DFT results

HSE06 run on wurtzite GaN, sodium on the gallium site, charge +1, spin 3/2, about C3v symmetry, nucleus: Ga with 4 N at 1.94 to 1.95 Å, 3.45 Å from the atom with the most spin, mean of 3 alike (remark: the sign means little, as η is near 1) finished: ⁶⁹Ga quadrupole coupling constant = 2.19 MHz, asymmetry parameter of the electric-field-gradient (EFG) tensor = 0.96
DD-PBE0 on HSE06 geometries run on β-Ga2O3 [C2/m], native oxygen interstitial, charge +1, spin 1/2, about C1 symmetry, nucleus: Ga with 4 O at 1.79 to 2.05 Å, 2.39 Å from the atom with the most spin finished: ⁶⁹Ga quadrupole coupling constant = 77.7 MHz, atomic spin population (Voronoi partitioning) = -0.002 electrons
PBEsol on HSE06 geometries run on InGaZnO4 [P2/m], Li on Zn's site next to Si on Ga's site, Ga and Zn ordered in rows, charge +1, spin 1/2, about C1 symmetry, nucleus: Ga with 4 O at 1.84 to 1.87 Å, 2.66 Å from the atom with the most spin finished: ⁶⁹Ga quadrupole coupling constant = 8.24 MHz, atomic spin population (Voronoi partitioning) = -0.002 electrons